Calculated properties

| Formula | Symmetry | Case | Method | Remark | Result |
|---|---|---|---|---|---|
| K2PbSSe | P21/m | (010) surface, 10.8 Å film | PBEsol | - | ionization potential 4.1 eV |
| trigonal Pd2Co3Fe | P3m1, trigonal | - | vdW-DF2 | - | density of states within about 0.2 eV of the Fermi level 0.924 states/eV per atom; spin polarisation near the Fermi level -58.08 %; largest spin moment on one atom 2.515 μB |
| rhombohedral Ga3InP3As | R3m, rhombohedral | substitutional selenium on the arsenic site, 1 in every 4 substituted | r2SCAN+rVV10 | doubtful | substitution energy 0.2 eV |
| trigonal GaBP2 | P3m1, trigonal | neutral boron-on-gallium antisite (site 1 of 2), pure-element reservoirs, 32-atom supercell | TM | doubtful: it includes the strain energy of another functional's geometry | formation energy 0.1 eV |
| Li2SOH2 | Pmn21 | - | PBEsol | - | mean electronic relative permittivity 3.217; long-wavelength refractive index (mean over directions) 1.794 |
| tetragonal Au4Rh | I4/m, tetragonal | - | PET-OMat-S (machine-learned potential) | - | formation energy 0.1 eV/atom |
| triclinic Ga2HgS2Se2 | P1, triclinic | neutral sulfur vacancy (site 2 of 2), cell size N_atoms = 35 | sX-LDA | - | calculated widest gap near the Fermi level 1.951 eV; calculated gap between filled and empty levels 1.951 eV |
| tetragonal AuZr8 | I4/mmm, tetragonal | - | EAM (force field) | - | elastic constant C44 42.92 GPa; Poisson's ratio (Hill average) 0.379; longitudinal speed of sound in a polycrystal 4.175 km/s; transverse speed of sound in a polycrystal 1.843 km/s; elastic Debye temperature 217.4 K |